{"formula": "rhombohedral Sc3LuO6", "sg": "R-3", "xc": "DFT (r2SCAN)", "remark": "without LO-TO splitting", "highest zone-center phonon [cm⁻¹]": 646}
{"formula": "monoclinic AlZnNi3Ca", "sg": "P2/m", "case": "uniaxial strain ∥ [100]: -0.5%", "xc": "DFT (r2SCAN)", "remark": "without LO-TO splitting", "highest zone-center phonon [cm⁻¹]": 367}